formula & symmetry & functional & result & measured \\
\hline
ZnAl2S4 (zinc thioaluminate) & I-4 & DFT (PBEsol) & calculated band gap Eg 3.1 eV & ZnAl2S4 (layered hexagonal): band gap 4.36 eV \\
Cu3In & P-3m1 & DFT (LDA) & mean Fermi velocity ⟨vF⟩ 8.591 10⁵ m/s & - \\